{"compound": "tetragonal CuAl2AsSe2", "space_group": "I-4m2", "method": "HSE06", "ΔHf [eV atom⁻¹]": -0.73}